DFT results

Task: estimate the RPBE + Boltzmann transport with electron-phonon scattering result for Heusler InAu<sub>2</sub>Lu (remark: the same calculation in r2SCAN missed its lab check).
Answer: intrinsic (phonon-limited) resistivity ρ at 295 K 16.6 μΩ-cm and electron mean free path λ at 295 K, from the ρλ product and the phonon-limited resistivity 6.49 nm

Q: What does r2SCAN + Boltzmann transport with electron-phonon scattering give for Pd5SnP (space group P4/mmm) (remark: this method missed its lab check)?
A: The electrical resistivity due to phonon scattering at 295 K, current along a is 21.0 μΩ-cm, the phonon-limited electrical resistivity along c at 295 K is 17.7 μΩ-cm, the electron-phonon resistivity ρ<sub>e</sub>-ph at 295 K (inverse of the orientationally averaged conductivity) is 19.8 μΩ-cm and the electron mean free path λ at 295 K, from the ρλ product and the phonon-limited resistivity is 7.22 nm.

Q: What does r2SCAN + Boltzmann transport give for LiRhGa2 (space group Fm-3m) (remark: this method missed its lab check)?
A: The intrinsic (phonon-limited) resistivity ρ at 295 K is 16.5 μΩ-cm, the intrinsic (phonon-limited) resistivity ρ at 373 K is 21.1 μΩ-cm and the intrinsic (phonon-limited) resistivity ρ at 673 K is 38.3 μΩ-cm.

Q: What does RPBE + Boltzmann transport with electron-phonon scattering give for CsCl-type ZnLa (space group Pm-3m, #221) (remark: the same calculation in r2SCAN missed its lab check; the lattice has imaginary phonons at 295 K in one or more functionals)?
A: The intrinsic (phonon-limited) resistivity ρ at 295 K is 41.2 μΩ-cm and the electron mean free path λ at 295 K, from the ρλ product and the phonon-limited resistivity is 2.99 nm.

Task: estimate the RPBE + Boltzmann transport result for L12 Cu3Au (space group Pm-3m) (remark: the same calculation in r2SCAN missed its lab check).
Answer: intrinsic (phonon-limited) resistivity ρ at 295 K 3.31 μΩ-cm, intrinsic (phonon-limited) resistivity ρ at 373 K 4.24 μΩ-cm and intrinsic (phonon-limited) resistivity ρ at 673 K 7.70 μΩ-cm

Q: What does r2SCAN + Boltzmann transport with electron-phonon scattering give for PtLuP (space group P-6m2, #187) (remark: this method missed its lab check; the lattice has imaginary phonons at 295 K in one or more functionals; the phonons aren't converged)?
A: The electrical resistivity due to phonon scattering at 295 K, current along a is 31.4 μΩ-cm, the phonon-limited electrical resistivity along c at 295 K is 27.7 μΩ-cm, the electron-phonon resistivity ρ<sub>e</sub>-ph at 295 K (inverse of the orientationally averaged conductivity) is 30.1 μΩ-cm and the electron mean free path λ at 295 K, from the ρλ product and the phonon-limited resistivity is 5.46 nm.

Task: estimate the r2SCAN + Boltzmann transport with electron-phonon scattering result for Ir<sub>3</sub>Si (space group I4/mcm, #140) (remark: this method missed its lab check).
Answer: electrical resistivity due to phonon scattering at 295 K, current along a 84.2 μΩ-cm, phonon-limited electrical resistivity along c at 295 K 62.8 μΩ-cm, electron-phonon resistivity ρ<sub>e</sub>-ph at 295 K (inverse of the orientationally averaged conductivity) 75.6 μΩ-cm and electron mean free path λ at 295 K, from the ρλ product and the phonon-limited resistivity 2.48 nm

Q: What does r2SCAN + Boltzmann transport give for full-Heusler Ga<sub>2</sub>IrLi (remark: this method missed its lab check)?
A: The intrinsic (phonon-limited) resistivity ρ at 295 K is 17.5 μΩ-cm, the intrinsic (phonon-limited) resistivity ρ at 373 K is 22.3 μΩ-cm and the intrinsic (phonon-limited) resistivity ρ at 673 K is 40.6 μΩ-cm.

Task: estimate the r2SCAN + Boltzmann transport with electron-phonon scattering result for Nb2SnC MAX phase (space group P63/mmc) (remark: this method missed its lab check).
Answer: electrical resistivity due to phonon scattering at 295 K, current along a 14.1 μΩ-cm, phonon-limited electrical resistivity along c at 295 K 30.3 μΩ-cm, electron-phonon resistivity ρ<sub>e</sub>-ph at 295 K (inverse of the orientationally averaged conductivity) 17.1 μΩ-cm and electron mean free path λ at 295 K, from the ρλ product and the phonon-limited resistivity 6.62 nm

Q: What does RPBE + Boltzmann transport with electron-phonon scattering give for MgHg (space group Pm-3m) (remark: the same calculation in r2SCAN missed its lab check; may not be converged; the phonons aren't converged)?
A: The intrinsic (phonon-limited) resistivity ρ at 295 K is 6.80 μΩ-cm and the electron mean free path λ at 295 K, from the ρλ product and the phonon-limited resistivity is 11.4 nm.

Q: What does r2SCAN + Boltzmann transport with electron-phonon scattering give for B11 AuTi (remark: this method missed its lab check)?
A: The electrical resistivity due to phonon scattering at 295 K, current along a is 12.7 μΩ-cm, the phonon-limited electrical resistivity along c at 295 K is 32.3 μΩ-cm, the electron-phonon resistivity ρ<sub>e</sub>-ph at 295 K (inverse of the orientationally averaged conductivity) is 15.9 μΩ-cm and the electron mean free path λ at 295 K, from the ρλ product and the phonon-limited resistivity is 8.71 nm.

Task: estimate the r2SCAN + Boltzmann transport result for CaPd2P2 (space group I4/mmm) (remark: this method missed its lab check).
Answer: electrical resistivity due to phonon scattering at 295 K, current along a 31.1 μΩ-cm, phonon-limited electrical resistivity along c at 295 K 11.6 μΩ-cm and phonon-limited electrical resistivity at 295 K, averaged over directions 19.9 μΩ-cm

Q: What does RPBE + Boltzmann transport with electron-phonon scattering give for HgSr (space group Pm-3m, #221) (remark: the same calculation in r2SCAN missed its lab check)?
A: The intrinsic (phonon-limited) resistivity ρ at 295 K is 22.0 μΩ-cm and the electron mean free path λ at 295 K, from the ρλ product and the phonon-limited resistivity is 6.84 nm.

Q: What does RPBE + Boltzmann transport with electron-phonon scattering give for PbBa (space group Cmcm, #63) (axis convention c < a < b) (remark: the same calculation in r2SCAN missed its lab check)?
A: The electrical resistivity due to phonon scattering at 295 K, current along a is 50.1 μΩ-cm, the electron-phonon resistivity at 295 K along [010] is 166 μΩ-cm, the phonon-limited electrical resistivity along c at 295 K is 32.3 μΩ-cm, the electron-phonon resistivity ρ<sub>e</sub>-ph at 295 K (inverse of the orientationally averaged conductivity) is 52.7 μΩ-cm and the electron mean free path λ at 295 K, from the ρλ product and the phonon-limited resistivity is 8.53 nm.

Task: estimate the RPBE + Boltzmann transport with electron-phonon scattering result for B33 NiZr (space group Cmcm, #63) (axes a < c < b) (remark: the same calculation in r2SCAN missed its lab check; the lattice has imaginary phonons at 295 K in one or more functionals).
Answer: electrical resistivity due to phonon scattering at 295 K, current along a 26.3 μΩ-cm, electron-phonon resistivity at 295 K along [010] 29.4 μΩ-cm, phonon-limited electrical resistivity along c at 295 K 34.3 μΩ-cm, electron-phonon resistivity ρ<sub>e</sub>-ph at 295 K (inverse of the orientationally averaged conductivity) 29.6 μΩ-cm and electron mean free path λ at 295 K, from the ρλ product and the phonon-limited resistivity 5.18 nm

Task: estimate the PBEsol + Boltzmann transport with electron-phonon scattering result for Li2MgIn (space group Fm-3m) (remark: the same calculation in r2SCAN missed its lab check).
Answer: intrinsic (phonon-limited) resistivity ρ at 295 K 8.97 μΩ-cm and electron mean free path λ at 295 K, from the ρλ product and the phonon-limited resistivity 12.6 nm

Task: estimate the r2SCAN + Boltzmann transport with electron-phonon scattering result for Hf<sub>2</sub>Si (dihafnium silicide) (space group I4/mcm, #140) (remark: this method missed its lab check).
Answer: electrical resistivity due to phonon scattering at 295 K, current along a 33.3 μΩ-cm, phonon-limited electrical resistivity along c at 295 K 13.5 μΩ-cm, electron-phonon resistivity ρ<sub>e</sub>-ph at 295 K (inverse of the orientationally averaged conductivity) 22.4 μΩ-cm and electron mean free path λ at 295 K, from the ρλ product and the phonon-limited resistivity 9.25 nm

Task: estimate the r2SCAN + SOC + Boltzmann transport result for MgAg2Zn (space group Fm-3m) (remark: the same calculation in r2SCAN missed its lab check).
Answer: intrinsic (phonon-limited) resistivity ρ at 295 K 4.81 μΩ-cm, intrinsic (phonon-limited) resistivity ρ at 373 K 6.13 μΩ-cm and intrinsic (phonon-limited) resistivity ρ at 673 K 11.2 μΩ-cm

Task: estimate the r2SCAN + Boltzmann transport with electron-phonon scattering result for Ir2P (space group Fm-3m) (remark: this method missed its lab check; the lattice has imaginary phonons at 295 K in one or more functionals).
Answer: intrinsic (phonon-limited) resistivity ρ at 295 K 3.78 μΩ-cm and electron mean free path λ at 295 K, from the ρλ product and the phonon-limited resistivity 24.3 nm

Task: estimate the PBEsol + Boltzmann transport with electron-phonon scattering result for TlHg<sub>3</sub> (space group Pm-3m, #221) (remark: the same calculation in r2SCAN missed its lab check).
Answer: intrinsic (phonon-limited) resistivity ρ at 295 K 21.5 μΩ-cm and electron mean free path λ at 295 K, from the ρλ product and the phonon-limited resistivity 6.01 nm

Q: What does r2SCAN + Boltzmann transport with electron-phonon scattering give for ZrCd (space group P4/nmm) (remark: this method missed its lab check)?
A: The electrical resistivity due to phonon scattering at 295 K, current along a is 26.0 μΩ-cm, the phonon-limited electrical resistivity along c at 295 K is 39.0 μΩ-cm, the electron-phonon resistivity ρ<sub>e</sub>-ph at 295 K (inverse of the orientationally averaged conductivity) is 29.2 μΩ-cm and the electron mean free path λ at 295 K, from the ρλ product and the phonon-limited resistivity is 4.73 nm.

Q: What does r2SCAN + Boltzmann transport with electron-phonon scattering give for Ru<sub>3</sub>ZrC (space group Pm-3m, #221) (remark: this method missed its lab check)?
A: The intrinsic (phonon-limited) resistivity ρ at 295 K is 11.4 μΩ-cm and the electron mean free path λ at 295 K, from the ρλ product and the phonon-limited resistivity is 14.4 nm.

Q: What does r2SCAN + Boltzmann transport give for LuPd2Si2 (space group I4/mmm) (remark: this method missed its lab check)?
A: The electrical resistivity due to phonon scattering at 295 K, current along a is 22.3 μΩ-cm, the phonon-limited electrical resistivity along c at 295 K is 9.33 μΩ-cm and the phonon-limited electrical resistivity at 295 K, averaged over directions is 15.2 μΩ-cm.

Q: What does RPBE + Boltzmann transport give for AlPdLi<sub>2</sub> (space group F-43m, #216) (remark: the same calculation in r2SCAN missed its lab check)?
A: The intrinsic (phonon-limited) resistivity ρ at 295 K is 7.97 μΩ-cm, the intrinsic (phonon-limited) resistivity ρ at 373 K is 10.4 μΩ-cm and the intrinsic (phonon-limited) resistivity ρ at 673 K is 19.4 μΩ-cm.